Calculated properties

We ran HISS on a defect pair of a substitutional Au impurity and O in an interstitial position (Au<sub>Si</sub>–O<sub>i</sub>) in Si (spin-polarized, total moment 1 μB at charge state 0 and 0 μB at charge state -1) (remark: such values missed their lab check) and found that its emission width at 0 K (electron capture at charge 0) is 0.12 eV and its emission width at 0 K (hole capture at charge -1) is 0.13 eV. We ran DFT-HSE06 on a defect pair of W incorporated on the Hf sublattice and H in an interstitial position (W<sub>Hf</sub>–H<sub>i</sub>) in monoclinic HfO<sub>2</sub> (spin-polarized, total moment 0 μB at charge state +3 and 1 μB at charge state +2) (remark: the pair isn't bound at some charges; such values missed their lab check) and found that its emission width at 0 K (electron capture at charge +3) is 0.55 eV. When a defect pair of Si incorporated on the Hf sublattice and an O vacancy (Si<sub>Hf</sub>–V<sub>O</sub>) in ordered Hf<sub>0.5</sub>Zr<sub>0.5</sub>O<sub>2</sub> [Pc] (O site, 2 Hf + 1 Zr neighbours at a mean 2.11 Å, net moment 0 μB at charge 0 and 1 μB at charge -1, metastable form at charge 0) is calculated with HISS (remark: one vibration describes it poorly; the host also self-traps holes; such values missed their lab check), the emission width at 0 K (hole capture at charge -1) is 0.41 eV. When Sc on Si's site next to a vacancy of C in 4H-SiC [P63mc] (on the hexagonal site of C and the quasi-cubic site of Si, net spin 1 μB at charge 0 and 0 μB at charge -1) is calculated with DFT-r2SCAN (remark: the spin is unsure; such values missed their lab check), the emission width at 0 K (electron capture at charge 0) is 0.35 eV and the emission width at 0 K (hole capture at charge -1) is 0.38 eV. We ran HISS on Ta in an interstitial position (Ta<sub>i</sub>) in sapphire (Al<sub>2</sub>O<sub>3</sub>) (spin-polarized, total moment 1 μB at charge state +2 and 2 μB at charge state +1) (remark: one charge is never the lowest (negative U); such values missed their lab check) and found that its emission width at 0 K (electron capture at charge +2) is 0.64 eV and its emission width at 0 K (hole capture at charge +1) is 0.65 eV.